crystal & symmetry & case & theory & remark & result \\
\hline
CrFCl$_2$ & Immm & Se substitutional on Cl (Se$_{Cl}$), site fraction 1/16 & r2SCAN+rVV10 & - & net magnetic moment of the simulation cell (spin only) 1 μB; maximum spin magnetic moment on a single atom 2.523 μB \\
W$_2$Mo$_2$S$_5$Te$_3$ & P3m1 & Sb substitutional on Te (Sb$_{Te}$) (site 3 of 3), site fraction 1/9 & r²SCAN & doubtful & net magnetic moment of the simulation cell (spin only) 0.250 μB; maximum spin magnetic moment on a single atom 0.040 μB \\
CaNO2Ta & I4/mcm & tungsten incorporated on the tantalum sublattice (W(Ta)), substitution level 1/8 & GGA-PBEsol & doubtful & net magnetic moment of the simulation cell (spin only) 0.314 μB; maximum spin magnetic moment on a single atom 0.065 μB \\
YHBrI & P$\bar{6}$m2 & neutral Br vacancy (V$_{Br}$), 32-atom supercell & vdW-DF2 & - & net magnetic moment of the simulation cell (spin only) 1 μB; maximum spin magnetic moment on a single atom 0.148 μB \\
Cs$_3$CuF$_6$ & P$\bar{1}$ & neutral F vacancy (V$_{F}$) (site 3 of 3), 30-atom supercell & r2SCAN+D4 & - & net magnetic moment of the simulation cell (spin only) 5 μB; maximum spin magnetic moment on a single atom 1.219 μB \\
SrAuBi & P6$_3$mc & neutral Bi vacancy (V$_{Bi}$), 24-atom supercell & GGA-PBEsol & doubtful: the moment doesn't fit the electron count, so bands are partly filled on this k-mesh & net magnetic moment of the simulation cell (spin only) 0.550 μB; maximum spin magnetic moment on a single atom 0.028 μB \\
HfGeO4 & I41/a & Li substituting for Ge, 1 in 8 & PBEsol+SOC & - & net magnetic moment of the simulation cell (spin only) 2.999 μB; maximum spin magnetic moment on a single atom 0.404 μB; maximum on-site orbital magnetic moment (absolute value) 0.002 μB \\
FeAlF$_6$ & R$\bar{3}$ & neutral Al vacancy (V$_{Al}$), 32-atom supercell & r²SCAN & - & net magnetic moment of the simulation cell (spin only) 17 μB; maximum spin magnetic moment on a single atom 4.213 μB \\